Computed values

Al4BaO12Sb2 (100) (#87) (terminated by half a plane of Ba over 2 O, from the bulk band edges) was studied in HSE06, where its electron affinity χ equals 1.87 eV.